DFT results

[DFT (r2SCAN)] Lu3Co13B2 (space group Cmmm, orthorhombic): energy of formation = -0.19 eV/atom
[r²SCAN+U] CuCoB2O5 (space group P21/c): energy of formation = -1.93 eV/atom